## InAuSb<sub>2</sub> (P3m1)
PBEsol results
energy of formation: 0.08 eV per atom